Within HSE06, BiKOTe in P4/nmm is found to have a magnetization M of 0.00 μ_B/atom.

quadruple perovskite V4Cu3CaO12 was studied in r²SCAN, where its magnetization M equals 0.05 μ_B/atom.

Y3RbF10 in Fm-3m was studied in r2SCAN+rVV10, where its magnetization M equals 0.00 μ_B/atom.

TiYSi in P4/nmm was studied in r²SCAN, where its magnetization M equals 0.07 μ_B/atom.